Calculated properties

Calculations on CoCu₄Pt₂ (space group Immm, orthorhombic) with DFT (PBEsol) yield a mean atomic volume of 12 A^3/atom. With hybrid DFT (HSE06), we obtain for NiSi₂Zr₂ (space group C2/m, monoclinic) a calculated E_gap of 0.0 eV. Calculations on the (11-20) surface of LaYGeSe (space group R3m) (8.4 Å film) with DFT (r2SCAN) yield an ionization potential (IP) of 3.5 eV. With DFT (LDA), we obtain for a neutral vacant Pb site (Va(Pb)) (site 1 of 3) in Pb₄Se₃Sn₄Te₅ (space group Cm, monoclinic) (32-atom host supercell) a calculated E_LUMO − E_HOMO of 0.000 eV. Calculations on F₆SnSr (space group Fm3̄m, cubic) with PBEsol+D3(BJ) (remark: doubtful) yield a directionally averaged hole effective mass (harmonic mean) of 5.774 mₑ. Calculations on neutral Cu on the Al site (Cu(Al)) in AlCuGa (space group P4/nmm, tetragonal) (24-atom host supercell) with r2SCAN+SOC yield an electronic DOS in a window of about ±0.4 eV centered on the Fermi energy of 0.291 states/eV per atom. Calculations on InOSr₃ (space group Pm3̄m, cubic) with SevenNet-l3i5 (machine-learned potential) yield a longitudinal wave velocity of the polycrystalline aggregate of 3.812 km s⁻¹, an isotropic aggregate VS of 2.162 km s⁻¹ and a Debye temperature ΘD from the average sound velocity of 233.3 K. Calculations on the (100) surface of LaAgGa2Al (space group I-4m2) (8.5 Å film) with hybrid DFT (HSE06) (remark: doubtful: it includes the strain energy of another functional's geometry) yield a specific surface energy of 1.3 J/m2. With r2SCAN+rVV10, we obtain for a 2D slab of Cl₃HMn (space group P1̄, triclinic) (1 ML) (remark: not the ground state) a distance between the outermost atomic planes of 4.472 Å, an a-axis length of 3.648 Å and a unit-cell parameter b of 9.018 Å. Calculations on Pd substituting for Cu (next to 6 Al and 6 Cu) in Ag2Cu2Al3 (space group R3m) (1 in 8) with hybrid DFT (HSE06) yield an electronic DOS in a window of about ±0.4 eV centered on the Fermi energy of 0.237 states/eV per atom. With hybrid DFT (HSE06), we obtain for Cs substituting for Ba (Cs(Ba)) (14-fold site) in Ba₅P₄ (space group Cmce, orthorhombic) (substituted fraction x = 1/20) a substitution energy E_sub of 2.2 eV. With DFT (r2SCAN), we obtain for Co₃Ir₅Ru₄ (space group P3m1, trigonal) (remark: doubtful) a M_tot per cell of 16.24 Bohr magnetons. Calculations on InN₆Sc₂Y₃(1 0 0) (space group C2/m, monoclinic) (5.0 Å thick film) with HSE12 yield a calculated smallest direct gap of 0.427 eV. Calculations on a neutral vacant Au site (Va(Au)) in Au₂PdZn₂ (space group R3̄m, rhombohedral) (35-atom supercell, referenced to the pure elements) with SevenNet-l3i5 (machine-learned potential) yield a formation energy of 0.4 eV. With DFT (r2SCAN), we obtain for AsBa₄Mg₂O₅ (space group P1, triclinic) (pair in the far arrangement) a minimum distance between the two arsenic atoms of 2.506 Å. With hybrid DFT (HSE06), we obtain for CuNi₂Ru₂(1 1 0) (space group I4/mmm, tetragonal) (5.5 Å thick film) (remark: doubtful: it includes the strain energy of another functional's geometry) a specific surface energy of 2.5 J/m2. Calculations on Hf₂S(112̄0) (space group P3̄m1, trigonal) (5.1 Å thick film) with r2SCAN+SOC (remark: doubtful: it includes the strain energy of another functional's geometry) yield a specific surface energy of 1.8 J/m2. With vdW-DF3-opt1, we obtain for Cu₂Sc₂Sn(1 1 0) (space group Cmmm, orthorhombic) (15.8 Å thick film) a vacuum work function of 3.5 eV. Calculations on CoNi₂Pt(1 0 0) (space group I4̄m2, tetragonal) (7.2 Å thick film) with DFT (PBEsol) yield a specific surface energy of 2.6 J/m2. With DFT (PBEsol), we obtain for Co₂N₂Sr(1 0 0) (space group I4/mcm, tetragonal) (6.0 Å thick film) a vacuum work function of 3.3 eV. With BLYP, we obtain for AuInZr(112̄0) (space group P6₃/mmc, hexagonal) (4.8 Å thick film) a calculated E_gap of 0.0 eV. With DFT (r2SCAN), we obtain for Mg6PtIn2 (space group P31m) an a-axis length of 8.024 Å and a cell parameter along the c axis of 3.406 Å. With mBEEF, we obtain for a neutral H interstitial in La3MoO6 (space group R-3) (40-atom cell) (remark: not the ground state) a M_tot per cell of 11 Bohr magnetons and a largest single-site spin moment (m_max) of 2.504 Bohr magnetons. Calculations on K2Ag2TiS4 (space group P1) with M11 yield a R(589 nm) of 9.166 %, a n(589 nm) of 1.868, an optical constant k at λ = 589 nm of 0.000, a n(193 nm) of 2.139 and an optical constant k at λ = 193 nm of 0.122.